According to r2SCAN, the (Sb(Si) + O(i)) complex in diamond cubic Si (net charge +1 e) (remark: such values missed their lab check; one k-point can split like atoms by about 0.3 eV; the frozen core may make Si's shifts 10 to 20% too large) has an initial-state Si 2p core-level binding energy shift relative to the pristine crystal for an atom 3.8 Å from the defect center (higher value of 2 inequivalent site types at that distance) of 0.59 eV, an initial-state Si 2p core-level shift (CLS) in binding energy vs. pristine bulk, mean over 2 atoms 4.0 Å from the defect centre of 0.35 eV, an initial-state ΔBE(Si 2p) vs. defect-free crystal (single atom at r = 4.6 Å from defect center) of 0.02 eV, an initial-state ΔBE(Si 2p) vs. defect-free crystal (single atom at r = 4.8 Å from defect center) of 0.28 eV, an initial-state Si 2p core-level shift (CLS) in binding energy vs. pristine bulk, mean over 2 atoms 5.2 Å from the defect centre of 0.26 eV and an initial-state ΔBE(Si 2p) vs. defect-free crystal (single atom at r = 5.4 Å from defect center) of 0.28 eV.

According to r2SCAN, O(C) in 4H-SiC (No. 186) (4H phase, q = +2, C lattice site with 4 C–Si distances of 1.88–1.90 Å) (remark: such values missed their lab check; the frozen core may make Si's shifts 10 to 20% too large) has an initial-state Si 2p core-level shift (CLS) in binding energy vs. pristine bulk, mean over 4 atoms 2.0 Å from the defect centre of 1.79 eV.